First-principles data

wurtzite AlN, complex of an Y dopant on an Al site and an interstitial H atom, charge -1 | r2SCAN (remark: such values missed their lab check) | initial-state N 1s core-level binding energy shift relative to the pristine crystal, averaged over 2 atoms at 2.1 Å from the defect center (lower value of 2 inequivalent site types at that distance) -1.23 eV | N 1s BE(defective) − BE(pristine), initial state only, single atom, higher-valued of 2 kinds of site at 2.1 Å from the defect centre -0.86 eV | initial-state N 1s ΔBE referenced to the defect-free host (1 atom, distance to defect center 2.9 Å, algebraic minimum over 2 nonequivalent sites at that distance) -0.92 eV | average initial-state N 1s core-level shift (CLS, binding-energy scale) from pristine bulk for 2 atoms in the shell 2.9 Å from the defect center, higher in value of the shell's 2 environments -0.62 eV | initial-state N 1s BE shift vs. pristine bulk (one atom, 3.2 Å from defect center) -1.09 eV | initial-state N 1s BE shift vs. pristine bulk (one atom, 3.4 Å from defect center) 0.04 eV